[RPBE on rescaled r2SCAN geometries] NTa2 [P-31m, #162], oxygen trapped by the tantalum vacancy, O neighboring 5 Ta and 2 N, vacancy creation included, reference states: O2(g) for added O, elemental tantalum for removed Ta (remark: not checked against measurements): solution energy without ZPE correction = -0.39 eV, ZPE-corrected solution energy (ZPE from r2SCAN) = -0.35 eV
[PBEsol on rescaled r2SCAN geometries] TiSi [Pnma], N trapped at a vacancy of Ti, N next to 2 Si and 3 Ti, including the vacancy's formation, N taken from N2 gas, removed Ti referred to the pure element (remark: not checked against measurements): solution energy without ZPE correction = 3.02 eV, ZPE-corrected solution energy (ZPE from r2SCAN) = 3.03 eV
[RPBE on r2SCAN geometries] Ir [Fm-3m], Ru on Ir's site (remark: not checked against measurements): impurity formation energy of Ru with μ_Ru = E_bulk(Ru) = -0.17 eV
[PBEsol on r2SCAN geometries] Si3Ti5 [P6_3/mcm, #193], substitutional Cu impurity at the Si site (Cu_Si), rich limits from the elemental reference phases or the onset of spontaneous vacancy formation, neglecting secondary compound phases (remark: not checked against measurements): E_sol(Cu), Ti-rich, μ_Cu = E_bulk(Cu) = 0.06 eV, E_sol(Cu), Si-rich, μ_Cu = E_bulk(Cu) = 2.30 eV
[HSE06 on r2SCAN geometries] interstitial Al in amorphous Sc2O3, charge state +3, EF at midgap, averaged over the lowest-energy site of each cell (remark: not checked against measurements; a learned potential made the glass; the glass settled further in some cells): dissolution energy with respect to a free Al atom = -8.05 eV
[DFT (r2SCAN)] interstitial Ir in amorphous Ru70Ta30, relaxation started from the biggest holes in the network, averaged over sites (remark: not checked against measurements; a learned potential made the glass): solution energy with bulk iridium as the reference state = -0.36 eV, E_sol at the saddle point of the easiest hop, referenced to bulk Ir = 1.58 eV
[r2SCAN on r2SCAN+rVV10 geometries] a-AlN, one N2 molecule, most stable location in one simulation box, center-to-nearest-atom distance in undisturbed glass: 2.19 Å, shortest N···N contact: 2.27 Å (remark: not checked against measurements; a learned potential made the glass; for the intact gas, which may also react with the glass; the gas is partly an ion, which semilocal DFT favours): E_sol (vs. free gas, < 0 if bound) = 3.36 eV
[DFT (r2SCAN)] interstitial Mo in amorphous Ru50Ti50, relaxation started from the biggest holes in the network, averaged over sites (remark: not checked against measurements; a learned potential made the glass; the glass settled further at some sites): solution energy with bulk molybdenum as the reference state = 0.57 eV
[DD-PBE0 on r2SCAN geometries] interstitial Mg in amorphous LaAlO3, defect charge 0, energetically preferred site of each cell, arithmetic mean over cells (remark: not checked against measurements; a learned potential made the glass; charge or spin leaves the guest in some cells): dissolution energy with respect to a free Mg atom = -0.40 eV
[DD-PBE0 on r2SCAN geometries] interstitial Ru atom in organosilicate glass (SiCOH) with CH3:Si = 1:1, defect charge 0, energetically preferred site of each cell, arithmetic mean over cells (remark: not checked against measurements; the glass is a bond-switching model): dissolution energy with respect to a free Ru atom = -0.47 eV
[DFT (r2SCAN)] an extra Al atom in amorphous sp²-bonded BN, charge +1, Fermi level at mid-gap, mean over cells' lowest sites (remark: not checked against measurements; the glass is a bond-switching model): solution energy with bulk aluminum as the reference state = -3.28 eV, dissolution energy with respect to a free Al atom = -6.87 eV
[r2SCAN on r2SCAN+rVV10 geometries] standard-density a-SiO2 network prepared by the bond-switch technique, one Ne atom, lowest-energy interstitial site of one cell, centre 3.1 Å from the nearest pristine host atom, shortest contact with the host Ne···O 3.10 Å (remark: not checked against measurements; the glass is a bond-switching model): E_sol (vs. free gas, < 0 if bound) = -0.08 eV
[RPBE on r2SCAN geometries] NTi [Fm-3m, #225], substitutional Ru impurity at the N site (Ru_N) (remark: not checked against measurements): solution energy of Ru relative to bulk Ru and N2 = 7.32 eV
[rev-vdW-DF2 on r2SCAN+rVV10 geometries] a-MgSiO3, one H2 molecule, lowest-energy interstitial site of one cell, centre 2.36 Å from the nearest pristine host atom, shortest contact with the host H···O 2.32 Å (remark: not checked against measurements; a learned potential made the glass): E_sol (vs. free gas, < 0 if bound) = 0.10 eV
[RPBE on r2SCAN geometries] an extra Ag atom in amorphous NbN, relaxed from the largest voids, mean over sites (remark: not checked against measurements; a learned potential made the glass; the glass settled further at some sites): solution energy with bulk silver as the reference state = 1.67 eV
[rev-vdW-DF2 on r2SCAN+rVV10 geometries] porous organosilicate glass (SiCOH) with a CH3:Si ratio of 2:3 (Si27C18O45H54 model), one H2 molecule, most stable location in one simulation box, center-to-nearest-atom distance in undisturbed glass: 2.78 Å, shortest H···H contact: 2.68 Å (remark: not checked against measurements; the glass is a bond-switching model): E_sol (vs. free gas, < 0 if bound) = -0.10 eV